DFT results

| Formula | Space group | Case | Method | Remark | Effective mass of electrons [m_e] | experimental value |
|---|---|---|---|---|---|---|
| thenardite-type silver(I) sulfate | - | -3% biaxial strain parallel to (100) | mBJ | - | 0.55 | - |
| GaAl3N4 | P3m1 | - | r2SCAN meta-GGA | - | 0.28 | - |
| AgGaTe2 | I-42d | - | r2SCAN meta-GGA | - | 0.08 | - |
| GaAlS3 | Cm | - | DFT (PBEsol) | - | 0.55 | - |
| Cd3BeZnSeTe4 | C222 | - | r2SCAN meta-GGA | - | 0.13 | - |
| WMoSeTe2S | P3m1 | +1.5% biaxial strain parallel to (0001) | rev-vdW-DF2 | - | 0.82 | - |
| ordered Sn0.75Ge0.25O | Cm | - | rev-vdW-DF2 | - | 0.28 | - |
| CaGaGeH | P3m1 | +2% biaxial strain parallel to (0001) | r2SCAN meta-GGA | - | 0.22 | - |
| Ruddlesden-Popper Sr2ZrO4 | I4/mmm | -3% biaxial strain parallel to (001) | DFT (PBEsol) | doubtful | 0.49 | - |
| ordered Sn0.5Si0.5O2 | P2_1 | uniaxial [100] strain of +3.6%, laterally clamped | r2SCAN meta-GGA | - | 0.55 | - |
| ordered Sn0.25Si0.75C | Amm2 | uniaxial strain ∥ [100]: +0.8% | GFN1-xTB (tight binding) | - | 0.42 | - |
| KScHf2O6 | Amm2 | - | PBE+U | doubtful | 2.12 | - |
| ScGaAl2O6 | R3 | - | DFT (PBE) | - | 0.47 | - |
| Ag2Al2SeS3 | C2 | +1.5% biaxial strain in the (001) plane | DFT (PBEsol) | - | 0.19 | - |
| alpha-trisilicon tetranitride | - | +1% biaxial strain parallel to (0001) | PBE+D3(BJ) | - | 0.73 | Si3N4 (amorphous): electron mass = 0.5 m_e (film, approximate value) |
| SrAl2HfO6 | R32 | - | DFT (PBE) | - | 0.64 | - |
| Ba3HfZr2O9 | Cmmm | +1.5% biaxial strain parallel to (001) | DFT (PBE) | - | 0.48 | - |
| barium yttrium tantalate (Ba2YTaO6) | P4/mmm | uniaxial strain ∥ [110]: +1% | DFT (PBE) | - | 0.62 | - |
| Tl2PbSnIBr5 | Pmmm | - | optB86b-vdW | - | 0.13 | - |
| Ag2TaNbO6 | Cm | - | DFT (PBE) | - | 0.37 | - |
| HgGaO2 | Cmmm | - | WC | doubtful: the gap is so narrow that the bands may be inverted | 0.33 | - |
| ordered GaP0.25As0.75 | Amm2 | uniaxial strain ∥ [100]: +3.6% | DFT (PBE) | doubtful: the gap is so narrow that the bands may be inverted | 0.02 | GaP0.25As0.75 (alloy, F-43m): electron mass = 0.15 m_e (5.7e+18 carriers per cm³, 300 K, n-type, reflectivity and Faraday rotation) |
| Mg2SnSiO6 | R3 | +3% biaxial strain parallel to (0001) | r2SCAN meta-GGA | - | 0.38 | - |
| SnGeSi2O8 | P1 | uniaxial [001] strain of +1.5%, laterally clamped | DFT (PBE) | - | 0.73 | - |